Simulation summary

At the HSE06 level, Li2SrCaCuPN4 (P21) shows a calculated band gap of 3.0 eV.
According to HSE06, BiPS4 (Ibca) has a calculated band gap of 2.3 eV.
At the HSE06 level, Ba2La2FeCrTi2O12 (Pm) shows a calculated band gap of 2.8 eV.
According to r2SCAN, MgTa4C5 (I4/m) has a calculated band gap of 0.0 eV.
According to HSE06, YAl2N3 (Cmc2_1) has a calculated band gap of 3.4 eV.
At the DD-r2SCANH with spin-orbit coupling level, Zn2TiO4 (R-3) shows a calculated band gap of 6.4 eV. When Zn2TiO4 (cubic inverse spinel, Fd-3m) is measured, the optical gap is 3.44 eV (direct Tauc plot, phase assigned within multiphase powder, diffuse reflectance Tauc plot).
At the HSE06 level, SrCu2SnSe4 (Ama2) shows a calculated band gap of 1.5 eV.
According to r2SCAN+rVV10, Rb2HgSe2 (C2/m) has a calculated band gap of 2.1 eV.